Crystal & System & Theory & Remark & Length of the breaking Mo-Cl bond in the transition state [angstrom] & q$_{ads}$(TS), net Bader charge [e] & ZPE difference between transition state and initial state [eV] \\
\hline
MoCl$_2$(a) → MoCl(a) + Cl(a) on the Mo(110) surface with a preadsorbed nitrogen density of 7.1 atoms/nm² & A = 1.12 nm² & rev-vdW-DF2 & the saddle has no imaginary mode on a rigid slab; the layer rearranges into a higher form than its reference, and a lower one may exist & 2.78 & 0.15 & -0.01 \\